PBEsol run on Tl3AsS3 (R3m, #160), -1.6% biaxial strain in the (0001) plane finished: computed electronic band gap = 0.70 eV